Computed values

transition-state theory on r2SCAN+rVV10 predicts that MoF6 adsorbed on wurtzite CoO(0001) with 5.7 bridging OH per nm² (a model of cobalt's native oxide) (1.40 nm² cell, gas at 10 Pa) (remark: not checked against measurements; includes a rearrangement of the surface) has a lg θeq for molecular adsorption at 250 °C, with no reactions considered of 0.0. transition-state theory on optB88-vdW//r2SCAN+rVV10 predicts that (2,4-dimethylpentadienyl)(ethylcyclopentadienyl)ruthenium adsorbed on a full inhibitor layer of trimethoxy(propyl)silane (bound by Si(nPr)(OMe)3 → SiC6H15O3* + ½ H2; 1.9 per nm²), less one molecule per cell, on bare Ru(0001) surface (10 Pa gas pressure, 1.57 nm² cell) (remark: not checked against measurements; with estimated vibrations) has a lg θeq for molecular adsorption at 250 °C, with no reactions considered of -1.2.